Task: estimate the HSE06 result for a missing nitrogen atom paired with lithium at the aluminum position (VN–LiAl) in AlN (charge -2, spin 1/2, about Cs symmetry, nucleus: N with 4 Al at 1.88 to 1.90 Å, 1.9 Å from the atom with the most spin).
Answer: a_iso(¹⁴N) 17.5 MHz, ¹⁴N anisotropic hyperfine constant b (A∥ = a + 2b) 1.50 MHz, atomic spin population (Voronoi partitioning) 0.034 electrons, s-orbital spin population in the atom's PAW sphere 0.006 electrons and atomic p spin population ρ_p (PAW sphere) 0.018 electrons

Task: estimate the PBEsol on HSE06 geometries result for B on N's site next to Be on B's site in h-BN (P63/mmc) (at the measured lattice, charge 0, spin 1/2, about Cs symmetry, nucleus: N with 3 B at 1.49 Å and 1 Be at 1.92 Å, 3.6 Å from the atom with the most spin).
Answer: a_iso(¹⁴N) 2.20 MHz, ¹⁴N anisotropic hyperfine constant b (A∥ = a + 2b) 0.55 MHz, ¹⁴N quadrupole coupling constant e²qQ/h 0.25 MHz and atomic spin population (Voronoi partitioning) 0.009 electrons